compound	space group	system	method	substitution energy [eV]
Mg2Ga5	I4/mmm, #139	Cu_{Mg}, substituted fraction x = 1/12	PBEsol	0.85
Ca2RuZn3	R-3m, #166	Na_{Ca}, substituted fraction x = 1/8	HSE06	0.52